[an optimally tuned hybrid (PBE-based)] Tl4GeTe3 in Cc, monoclinic: tuned share of exact exchange at short range = 20.5 %, spread of the Wannier function that it's tuned on = 8.18 Å²
[an optimally tuned hybrid (PBE-based)] palmierite-type strontium orthovanadate: tuned share of exact exchange at short range = 22.5 %, spread of the Wannier function that it's tuned on = 1.10 Å²
[an optimally tuned hybrid (PBE-based)] orthorhombic strontium tin oxide in Pnma, orthorhombic: tuned share of exact exchange at short range = 25.3 %, spread of the Wannier function that it's tuned on = 1.14 Å²
[an optimally tuned hybrid (PBE-based)] gallium oxide chloride (GaOCl) in Pca21, orthorhombic: tuned share of exact exchange at short range = 47.5 %, spread of the Wannier function that it's tuned on = 1.30 Å²
[an optimally tuned hybrid (PBE-based)] Ba2GaTaO6 in Fm-3m, cubic: tuned share of exact exchange at short range = 23.0 %, spread of the Wannier function that it's tuned on = 1.51 Å²
[an optimally tuned hybrid (PBE-based)] BiCdO2I in Amm2, orthorhombic: tuned share of exact exchange at short range = 37.3 %, spread of the Wannier function that it's tuned on = 2.78 Å²
[an optimally tuned hybrid (PBE-based)] thallium monochloride (TlCl) in Pm-3m, cubic: tuned share of exact exchange at short range = 35.8 %, spread of the Wannier function that it's tuned on = 1.82 Å²
[an optimally tuned hybrid (PBE-based)] Rb2KYBr6 in P21/c, monoclinic: tuned share of exact exchange at short range = 51.1 %, spread of the Wannier function that it's tuned on = 1.76 Å²
[an optimally tuned hybrid (PBE-based)] NbBO4 in I41/amd, tetragonal: tuned share of exact exchange at short range = 24.6 %, spread of the Wannier function that it's tuned on = 1.04 Å²
[an optimally tuned hybrid (PBE-based)] Cs3NbF8 in I-42m, tetragonal: tuned share of exact exchange at short range = 39.4 %, spread of the Wannier function that it's tuned on = 0.58 Å²
[an optimally tuned hybrid (PBE-based)] CaYO2(NO2) in Cmm2: tuned share of exact exchange at short range = 27.4 %, spread of the Wannier function that it's tuned on = 1.25 Å²
[an optimally tuned hybrid (PBE-based)] RbNaO in P4/nmm, tetragonal: tuned share of exact exchange at short range = 26.4 %, spread of the Wannier function that it's tuned on = 1.52 Å²
[an optimally tuned hybrid (PBE-based)] matlockite-type lead fluoride iodide: tuned share of exact exchange at short range = 36.1 %, spread of the Wannier function that it's tuned on = 3.38 Å²
[an optimally tuned hybrid (PBE-based)] PbBiO2F in P21/m, monoclinic: tuned share of exact exchange at short range = 18.1 %, spread of the Wannier function that it's tuned on = 2.87 Å²
[an optimally tuned hybrid (PBE-based)] RhTaO4 in I41md, tetragonal: tuned share of exact exchange at short range = 14.7 %, spread of the Wannier function that it's tuned on = 1.11 Å²
[an optimally tuned hybrid (PBE-based)] In(TeO3)Cl in P21/c: tuned share of exact exchange at short range = 22.8 %, spread of the Wannier function that it's tuned on = 1.01 Å²
[an optimally tuned hybrid (PBE-based)] Cs2Pb2O3 in R-3m, rhombohedral: tuned share of exact exchange at short range = 20.4 %, spread of the Wannier function that it's tuned on = 1.55 Å²
[an optimally tuned hybrid (PBE-based)] strontium sulphate (SrSO4) in I41/a, tetragonal: tuned share of exact exchange at short range = 40.5 %, spread of the Wannier function that it's tuned on = 3.26 Å²
[an optimally tuned hybrid (PBE-based)] mercuric bromoiodide (HgIBr) in Pmmn, orthorhombic: tuned share of exact exchange at short range = 39.6 %, spread of the Wannier function that it's tuned on = 2.40 Å²
[an optimally tuned hybrid (PBE-based)] CsNbMoO6 in Ima2, orthorhombic: tuned share of exact exchange at short range = 20.3 %, spread of the Wannier function that it's tuned on = 1.24 Å²
[an optimally tuned hybrid (PBE-based)] Li2BaSiS4 in I-42m, tetragonal: tuned share of exact exchange at short range = 34.9 %, spread of the Wannier function that it's tuned on = 2.30 Å²
[an optimally tuned hybrid (PBE-based)] Sr2YSbO6 in P21/c: tuned share of exact exchange at short range = 26.4 %, spread of the Wannier function that it's tuned on = 1.14 Å²
[an optimally tuned hybrid (PBE-based)] LiSnF3 in R3m, rhombohedral: tuned share of exact exchange at short range = 39.5 %, spread of the Wannier function that it's tuned on = 2.59 Å²
[an optimally tuned hybrid (PBE-based)] Hg3Ga4Se9 in P1: tuned share of exact exchange at short range = 29.2 %, spread of the Wannier function that it's tuned on = 2.73 Å²
[an optimally tuned hybrid (PBE-based)] Na2HgO2 in I4/mmm, tetragonal: tuned share of exact exchange at short range = 24.0 %, spread of the Wannier function that it's tuned on = 0.99 Å²
[an optimally tuned hybrid (PBE-based)] RbSc(SO4)2 in C2/m: tuned share of exact exchange at short range = 40.7 %, spread of the Wannier function that it's tuned on = 3.02 Å²
[an optimally tuned hybrid (PBE-based)] phoenicochroite (dilead chromate oxide): tuned share of exact exchange at short range = 18.6 %, spread of the Wannier function that it's tuned on = 3.25 Å²
[an optimally tuned hybrid (PBE-based)] Ba2OI2 in Ibam, orthorhombic: tuned share of exact exchange at short range = 21.9 %, spread of the Wannier function that it's tuned on = 1.80 Å²
[an optimally tuned hybrid (PBE-based)] LiBeSb in P63mc, hexagonal: tuned share of exact exchange at short range = 24.6 %, spread of the Wannier function that it's tuned on = 4.03 Å²
[an optimally tuned hybrid (PBE-based)] cadmium pyrosulfate (CdS2O7) in P21/c, monoclinic: tuned share of exact exchange at short range = 36.7 %, spread of the Wannier function that it's tuned on = 0.87 Å²
[an optimally tuned hybrid (PBE-based)] vacancy-ordered double perovskite cesium hexabromotellurate(IV) in Fm-3m, cubic: tuned share of exact exchange at short range = 38.5 %, spread of the Wannier function that it's tuned on = 8.74 Å²
[an optimally tuned hybrid (PBE-based)] CsLu2F7 in Cmmm, orthorhombic: tuned share of exact exchange at short range = 45.3 %, spread of the Wannier function that it's tuned on = 0.59 Å²